Calculated properties

Calculations on orthorhombic beryllium silicon nitride with r2SCAN yield a bulk modulus of 236 GPa.